At the SevenNet-0 (machine-learned potential) level, a K-for-Ba substitution (KBa) (site 1 of 2) in six-layer hexagonal barium ruthenium trioxide (1 out of 6) shows a substitution energy of 2.68 eV. According to mBEEF, Ga substituting for Al (3-fold site) in LaRhAl5 (P4/mmm) (1 in 20) (remark: doubtful: it includes the strain energy of another functional's geometry) has a substitution energy of 0.00 eV. At the HSE06 level, As substituting for S in Zn4S2SeTe (P-4m2) (1 in 8) (remark: doubtful: it includes the strain energy of another functional's geometry) shows a substitution energy of 2.37 eV. According to PET-OMAD-S+D3(BJ) (machine-learned potential), a Bi-for-Si substitution (BiSi) in orthorhombic Ca3SiO (Imma, #74) (1 out of 8) has a substitution energy of -0.95 eV. According to OFR2, a Ga-for-Zn substitution (GaZn) (next to 4 Se) in trigonal Hg4Zn2Se3Te3 (P3m1, #156) (1 out of 6) (remark: doubtful: it includes the strain energy of another functional's geometry) has a substitution energy of 0.77 eV. At the vdW-DF2 level, a Ga-for-Ge substitution (GaGe) (site 1 of 8) in monoclinic TaNb2MoGe8 (tantalum niobium molybdenum germanide) (Pm, #6) (1 out of 16) shows a substitution energy of 0.32 eV. According to HSE06, a Cr-for-Au substitution (CrAu) in δ-AuSn (1 out of 16) has a substitution energy of 0.41 eV. At the MACE-MPA-0 (machine-learned potential) level, a Cd-for-In substitution (CdIn) in tetragonal Yb2InGe2 (ytterbium indium germanide) (P4/mbm, #127) (1 out of 6) shows a substitution energy of -0.03 eV. At the r²SCAN level, Ga substituting for As in CaNi2SiAs (I4mm) (1 in 5) shows a substitution energy of 0.80 eV. At the AM05 level, an Ir-for-Rh substitution (IrRh) in tetragonal intermetallic RhAl3 (P42/mnm, #136) (1 out of 8) (remark: doubtful: it includes the strain energy of another functional's geometry) shows a substitution energy of 0.10 eV. At the r2SCAN+rVV10 level, a S-for-Se substitution (SSe) (site 1 of 2) in rhombohedral Pd3CuSe6 (palladium copper selenide) (R3, #146) (1 out of 24) (remark: doubtful: it includes the strain energy of another functional's geometry) shows a substitution energy of -0.05 eV. According to r²SCAN, a Fe-for-Mn substitution (FeMn) in tetragonal Y2MnNi4P3 (yttrium manganese nickel phosphide) (P-4m2, #115) (1 out of 4) has a substitution energy of 0.16 eV. At the r²SCAN level, a Br-for-Te substitution (BrTe) (4-fold site) in monoclinic K2Te5 (potassium telluride) (C2/m, #12) (1 out of 20) (remark: doubtful) shows a substitution energy of 0.19 eV. At the r²SCAN level, a Mg-for-Ni substitution (MgNi) in shandite Ni3Pb2S2 (1 out of 12) (remark: doubtful) shows a substitution energy of -0.21 eV. At the GGA-PBEsol level, an Al-for-Ge substitution (AlGe) in cubic SnPtGe (tin platinum germanide) (F-43m, #216) (1 out of 8) (remark: doubtful) shows a substitution energy of -0.89 eV. According to r2SCAN+rVV10, a Pd-for-Co substitution (PdCo) in tetragonal CaCo2BP (I4mm, #107) (1 out of 10) has a substitution energy of 0.56 eV.